| compound | space group | functional | result |
|---|---|---|---|
| Br8Li5Na3 | R-3m | DFT (r2SCAN) | energy above hull 17 meV/atom; cohesive energy 3.11 eV/atom; density 3.39 g/cm³ |
| Cl2FKSn | P21/m | r2SCAN+rVV10 | electrons per atom (filled shells, K 3p) 6.0; band centre from the valence band top (filled shells, K 3p) -12.08 eV; electrons per atom (filled shells, Sn 5s) 1.8; band centre from the valence band top (filled shells, Sn 5s) -4.23 eV; electrons per atom (filled shells, Sn 5p) 1.1; band centre from the valence band top (filled shells, Sn 5p) -3.34 eV |
| ScMoO4Cl | C2/m | DFT (r2SCAN) | energy above hull 0.0 meV/atom; cohesive energy 5.82 eV/atom; density 3.01 g/cm³ |
| Mn2RuV | F-43m | DFT (r2SCAN) | interband ε2 (3 eV) 19; interband ε2 (5 eV) 11 |
| Eu2NiO4 | I4/mmm | r2SCAN+U | magnetisation 1.51 T; spin polarisation at Fermi level 85 % |
| AgHgSbSe2 | P21/m | r2SCAN+rVV10 shifted to the HSE06 gap | refractive index at 589 nm (along b) 3.10; refractive index at 589 nm (at 44° from c) 3.34; refractive index at 589 nm (at 37° from a) 3.80 |
| Ag2Se4TiTl2 | C222 | r2SCAN+rVV10 | mean electron mass 1.70 m_e |
| Cs2Se5 | C2/m | r2SCAN+rVV10 | distance to the next valence band 0.35 eV |
| KPaPtSe3 | Cmcm | r2SCAN+rVV10 | energy above hull 11 meV/atom; cohesive energy 5.01 eV/atom; density 7.66 g/cm³; formation energy with spin-orbit coupling -1.337 eV/atom |
| In2Nb2S6Ta | R32 | r2SCAN+rVV10 | interband ε2 (3 eV) 13; interband ε2 (5 eV) 13 |
| β-Cu2P2O7 | C2/m | DFT (r2SCAN) | bulk modulus 104 GPa |
| La2PdPtGe4 | Amm2 | DFT (r2SCAN) | interband ε2 (0.5 eV) 50; interband ε2 (0.75 eV) 45; interband ε2 (1 eV) 30; interband ε2 (1.25 eV) 18; interband ε2 (1.5 eV) 16; interband ε2 (2 eV) 15 |